r²SCAN run on orthorhombic Ba-Pt-Ga compound Ba3Pt4Ga4 in Cmcm finished: bulk resistivity times mean free path along the axis where the product is largest = 37.9 ×10⁻¹⁶ Ω m²
r2SCAN+rVV10 run on orthorhombic yttrium zinc telluride Y2ZnTe in Cmcm finished: bulk resistivity times mean free path along the axis where the product is largest = 49.8 ×10⁻¹⁶ Ω m², current spin polarization = 12 %
r²SCAN run on tetragonal Ca-Ga-Al compound CaGa2Al4 in P42/mnm finished: bulk resistivity times mean free path along the axis where the product is largest = 23.2 ×10⁻¹⁶ Ω m²
r²SCAN run on orthorhombic cobalt nickel silicide CoNi3Si2 in Ibam finished: bulk resistivity times mean free path along the axis where the product is largest = 15.8 ×10⁻¹⁶ Ω m²
r²SCAN run on orthorhombic copper iridium oxide Cu2IrO6 in Pnnm finished: bulk resistivity times mean free path along the axis where the product is largest = 42.8 ×10⁻¹⁶ Ω m²
r²SCAN run on monoclinic Ca-Rh-Ga compound Ca4RhGa in C2/c finished: bulk resistivity times mean free path along the axis where the product is largest = 54.6 ×10⁻¹⁶ Ω m²
r²SCAN run on FeNi6Pt12 in R-3 finished: bulk resistivity times mean free path along the axis where the product is largest = 15.5 ×10⁻¹⁶ Ω m², current spin polarization = 44 %
r²SCAN run on tetragonal iron selenide Fe5Se4 in I4/m finished: bulk resistivity times mean free path along the axis where the product is largest = 65.7 ×10⁻¹⁶ Ω m²
r²SCAN run on tetragonal Sm-Ga compound Sm5Ga3 in P4/ncc finished: bulk resistivity times mean free path along the axis where the product is largest = 47.2 ×10⁻¹⁶ Ω m², current spin polarization = -1 %
r²SCAN run on CaAgAu2 in Cmcm finished: bulk resistivity times mean free path along the axis where the product is largest = 16.3 ×10⁻¹⁶ Ω m²
r²SCAN run on monoclinic Ta-Mo compound Ta5Mo3 in C2/m finished: bulk resistivity times mean free path along the axis where the product is largest = 12.0 ×10⁻¹⁶ Ω m²
r²SCAN run on monoclinic ordered Mn2Ga0.5Al2.5 in C2/m finished: bulk resistivity times mean free path along the axis where the product is largest = 30.2 ×10⁻¹⁶ Ω m², current spin polarization = 46 %